First-principles data

formula & space group & system & functional & calculated band gap [eV] & experiment \\
\hline
C6H10Cl4N4Pt & P-1 & at a pressure of 2 GPa & r2SCAN+D3(BJ) & 2.57 & - \\
WIr5Pd2 & Fmmm & keeping the WPt5Pd2 lattice & r2SCAN & 0.00 & - \\
Sc6Co3AsP2 & C2 & at 10 GPa & PBEsol & 0.00 & - \\
Ta2Sn3S10 & P-3m1 & keeping the Ta2Sn3Se10 lattice & r2SCAN+D3(BJ) & 0.00 & - \\
Sc2Pd2Ge3 & Cmcm & - & HSE06 & 0.00 & - \\
Ba2TiSnO6 & Fm-3m & - & HSE06 & 4.56 & - \\
Li2TeF6 & P-31c & - & WC & 3.68 & - \\
Ag4Sb & C2/m & - & r2SCAN+SOC & 0.00 & - \\
Au7Cu2In2 & Immm & +1.5% (001) biaxial strain & r2SCAN & 0.00 & - \\
Au2Se & Pn-3m & - & M11 & 7.89 & - \\
PtNi & R-3m & ISPIN = 1 & BEEF-vdW & 0.00 & Pt0.5Ni0.5 (alloy, disordered fcc, Fm-3m): band gap 0 eV (a metal, no gap) \\
ordered Zn0.2Hg0.8S0.8Se0.2 & P1 & keeping the ZnCd4S4Se lattice & HSE06 & 0.76 & - \\
ordered Hf0.75Zr0.25S2 & R-3m & keeping the Hf3VS8 lattice & TASK & 1.29 & - \\
C5FeO5 & C2/c & at 1 GPa & DD-PBE0 & 6.59 & - \\
Ag2GeSTe2 & Cmc21 & -1.6% uniaxial strain parallel to [100] & HSE06 & 0.59 & - \\
C4H12Si & Pnma & - & DD-r2SCANH & 9.56 & - \\
ordered CdSe0.125Te0.875 & Pmm2 & - & HSE06 & 1.39 & - \\
KZnCoH6 & P312 & at a pressure of 5 GPa & r2SCAN & 1.83 & - \\
RuCu4Au4 & I4/mmm & keeping the RuCu4Ni4 lattice & HSE06 & 0.00 & - \\
CdCu4S5 & I-4 & on the lattice of MnCu4S5 & r2SCAN & 0.00 & - \\
WRuCoSi3 & Pmm2 & - & HSE06 & 0.00 & - \\
ZrGeO4 & P4/nbm & +2% biaxial strain in the (001) plane & rev-vdW-DF2 & 3.31 & - \\
ordered CdHf0.5Zr0.5N2 & P2/m & keeping the Mg2HfZrN4 lattice & LDA+U & 1.76 & - \\
Y2MnZrS6 & R3 & - & PBEsol+DMFT & 1.94 & - \\
Rb2TiBr4I2 & C2/m & - & HSE06 & 2.34 & - \\
Mg3Y4Ag & P4/mmm & -0.5% (110) biaxial strain & r2SCAN & 0.00 & - \\
As2Te5 & C2/m & -1% (100) biaxial strain & HSE06+D3(BJ) & 0.00 & - \\
Ge6SSe4Te & Cm & at a pressure of 4.5 GPa & HSE06 & 0.39 & - \\
KAlSe2 & I-42d & at a pressure of 4 GPa & HSE06 & 3.82 & - \\
Zn2Sb2O7 & C2/m & - & PBE0 & 4.04 & - \\
CaYPd4Si2P2 & P4mm & - & SG4 & 0.00 & - \\
Rb2BaIrO4 & I-4m2 & keeping the K2BaIrO4 lattice & HSE06 & 2.26 & - \\